{"formula": "tetragonal Ba3Sc2O6(101) slab", "sg": "I4/mmm", "case": "outermost layer ScO, subsurface O", "xc": "DFT-r2SCAN", "calculated surface gap [eV]": 2.41}
{"formula": "orthorhombic rubidium calcium bromide(010) slab", "sg": "Pnma", "case": "outermost layer a half-occupied layer of RbBr, subsurface Br", "xc": "r²SCAN+rVV10", "calculated surface gap [eV]": 4.59}
{"formula": "alpha-copper(II) iodate(10-1) slab", "case": "outermost layer O (out of IO), subsurface O, I (out of IO) and IO", "xc": "DFT-r2SCAN", "calculated surface gap [eV]": 1.46}
{"formula": "monoclinic Sr3Al2Bi4(110) slab", "sg": "C2/c", "case": "outermost layer Bi, subsurface Al", "xc": "r²SCAN+rVV10", "calculated surface gap [eV]": 0.53}
{"formula": "pyrite-type osmium disulfide(100) slab", "case": "outermost layer S, subsurface Os", "xc": "DFT-r2SCAN", "calculated surface gap [eV]": 0.02}
{"formula": "orthorhombic strontium scandate(100) slab", "sg": "Cmcm", "case": "outermost layer SrSc2O4, subsurface SrSc2O4", "xc": "DFT-r2SCAN", "calculated surface gap [eV]": 3.32}
{"formula": "rhombohedral barium hexafluorostannate(01-12) slab", "sg": "R-3", "case": "outermost layer F, subsurface F", "xc": "DFT-r2SCAN", "calculated surface gap [eV]": 5.73}
{"formula": "α-boron oxide(01-11) slab", "case": "outermost layer BO2, subsurface O", "xc": "DFT-r2SCAN", "calculated surface gap [eV]": 7.15}